Calculated properties

## ZnRuCoNb(111) surface (space group F-43m, cubic), top layer half a plane of Co, then Zn
DFT-r2SCAN results
work function φ: 4.41 eV

## BaCa$_{2}$C$_{2}$O$_{6}$F$_{2}$(100) surface (space group Cmcm, orthorhombic), top layer half a plane of BaF$_{2}$, then CaO, from the bulk band edges
DFT-r2SCAN results
CBM depth below vacuum: 0.35 eV

## tin disulfide (space group R-3m, rhombohedral), Nb-for-Sn substitution (Nb$_{\mathrm{Sn}}$), Wyckoff site 6c, atomic coordinates 0, 0, 0.44
r²SCAN+rVV10 with HSE06 band edges results
(0/+1) defect level above the top of the valence band: 1.23 eV
(0/+1) defect level below the bottom of the conduction band: 1.03 eV
(-1/0) defect level above the top of the valence band: 2.05 eV
(-1/0) defect level below the bottom of the conduction band: 0.21 eV

## Zn$_{2}$CaGe$_{2}$(101) surface (space group I4/mmm, tetragonal), top layer Ca, then Zn
DFT-r2SCAN results
work function φ: 2.66 eV

## Mg3BN3 (space group P63/mmc), (11-20) surface, ending in Mg3BN3 over Mg3BN3, from the bulk band edges
DFT-r2SCAN results
ionization energy: 4.33 eV

## Ru$_{3}$Ti$_{2}$As$_{2}$(01-12) surface (space group R3m, rhombohedral), top layer half a plane of Ru, then 2 Ti, from the bulk band edges
DFT-r2SCAN results
CBM depth below vacuum: 3.14 eV

## 4H-silicon carbide (space group P6$_{3}$mc, hexagonal), O–B complex (O$_{\mathrm{i}}$–B$_{\mathrm{Si}}$)
DFT-HSE06 results
remark: B_Si–O_i can rearrange into a lower defect; shallow levels aren't counted
lowest stable net charge: -1 e

## Al$_{3}$DyCl$_{12}$ (space group P3$_{1}$12, trigonal), Zr-for-Dy substitution (Zr$_{\mathrm{Dy}}$), growth conditions most conducive to defect formation
r²SCAN+rVV10 with HSE06 band edges results
defect formation energy with E$_{F}$ halfway between the VBM and CBM: 0.53 eV

## mercury telluride(10-10) surface (space group P3$_{2}$21, trigonal), top layer Te, then Hg, from the bulk band edges
DFT-HSE06 results
ionization energy: 5.10 eV
experimental value: HgTe (F-43m): ionisation energy 5.5 eV (photoelectric threshold)

## Al$_{6}$Ge$_{5}$ (space group R-3c, rhombohedral), Ge-site vacancy (V$_{\mathrm{Ge}}$), 18e site (0.35, 0, 0.25)
r²SCAN with HSE06 band edges results
(-4/-3) defect level above the top of the valence band: 0.77 eV
(-4/-3) defect level below the bottom of the conduction band: 0.05 eV

## santarosaite (copper metaborate), (110) surface, top layer O, then B, from the bulk band edges
DFT-HSE06 results
CBM depth below vacuum: 4.99 eV

## AlB2-type tantalum diboride, Sb in dilute solid solution
DFT-r2SCAN results
remark: it replaces Ta; with a chemical potential of -1.32 eV for the replaced atom
solution enthalpy referenced to the pure solute element: 6.35 eV

## ZnSiAsP (space group Cc, monoclinic), self-trapped hole polaron
DFT-r2SCAN results
remark: no self-trapped carrier was found
self-trapping energy E$_{ST}$: 0.00 eV

## Ga$_{2}$Fe$_{2}$S$_{5}$(0001) surface (space group P6$_{3}$/mmc, hexagonal), top layer S, then Ga
r²SCAN+rVV10 results
work function φ: 4.18 eV

## IrSrBa$_{2}$O$_{6}$(20-1) surface (space group C2/m, monoclinic), top layer half a plane of Sr, then BaO$_{2}$, from the bulk band edges
DFT-r2SCAN results
ionization energy: 2.48 eV

## In$_{2}$CaF$_{8}$ (space group C2/m, monoclinic), O-for-F substitution (O$_{\mathrm{F}}$), 8j, frac. coords. 0.14 0.19 0.32
DFT-HSE06 results
remark: further charges may be stable
(+2/+3) defect level above the top of the valence band: 1.13 eV
(+2/+3) defect level below the bottom of the conduction band: 5.77 eV
(+1/+2) defect level above the top of the valence band: 1.30 eV
(+1/+2) defect level below the bottom of the conduction band: 5.60 eV
(0/+1) defect level above the top of the valence band: 2.04 eV
(0/+1) defect level below the bottom of the conduction band: 4.86 eV

## Sr2BiV3O11 (space group P-1), N on O's site, site 2i at 0.47 0.66 0.41
DFT-HSE06 results
(+2/+3) defect level above the top of the valence band: 0.91 eV
(+2/+3) defect level below the bottom of the conduction band: 3.13 eV
(+1/+2) defect level above the top of the valence band: 1.65 eV
(+1/+2) defect level below the bottom of the conduction band: 2.40 eV
(-1/+1) defect level above the top of the valence band: 1.88 eV
(-1/+1) defect level below the bottom of the conduction band: 2.17 eV

## VNbCu$_{6}$Te$_{8}$ (space group P-42m, tetragonal), Cu-site vacancy (v$_{\mathrm{Cu}}$), Wyckoff 2f, x = 0.5, y = 0, z = 0.5, most favourable chemical potentials for this defect
r²SCAN+rVV10 with HSE06 band edges results
defect formation energy with E$_{F}$ halfway between the VBM and CBM: 0.48 eV

## Rb$_{2}$Cu(H$_{2}$P$_{2}$O$_{7}$)$_{2}$·2H$_{2}$O (space group P-1, triclinic), neutral O-site vacancy (V$_{\mathrm{O}}$), O-rich chemical potentials, position 2i, (x, y, z) = (0.06, 0.21, 0.74)
DFT-r2SCAN results
formation energy before geometry optimization: 6.44 eV
change in total magnetic moment: 0.0 μ_B

## Al$_{4}$B$_{6}$O$_{15}$ (space group R3, rhombohedral), Be-for-B substitution (Be$_{\mathrm{B}}$), crystallographic site 9b, atomic coordinates (0.18, 0.04, 0.31)
r²SCAN with HSE06 band edges results
remark: further charges may be stable
ZPL energy for electron capture by the 0 charge state: 5.29 eV
Franck-Condon shift d$_{FC}$ for capture of an electron by a center of charge 0: 1.42 eV
average phonon energy ⟨ħω⟩ for electron trapping at a defect of charge 0: 95 meV
lower limit on the Huang–Rhys factor for electron capture by a center of charge 0: 14.9
classical CC-diagram barrier to nonradiative electron trapping by a defect of charge 0: 2.64 eV
vertical emission energy for radiative electron capture by the 0 state: 3.87 eV

## Ba3TeS2 (space group P-3m1), (10-11) surface, ending in half a plane of Te over Ba, from the bulk band edges
DFT-HSE06 results
CBM depth below vacuum: 2.52 eV

## Y4Co4Ga (space group C2/m), (001) surface, ending in YCo over Y
DFT-r2SCAN results
surface energy γ: 1.30 J m-2

## Fe$_{10}$O$_{11}$(010) surface (space group P-1, triclinic), top layer O, then Fe and O, from the bulk band edges
r²SCAN+U results
ionization energy: 4.66 eV

## SnCaF$_{6}$ (space group R-3, rhombohedral), Sb-for-Sn substitution (Sb$_{\mathrm{Sn}}$)
r²SCAN with HSE06 band edges results
number of unpaired electrons in the +1 charge state: 0.00
number of unpaired electrons in the 0 charge state: 1
number of unpaired electrons in the -1 charge state: 0.00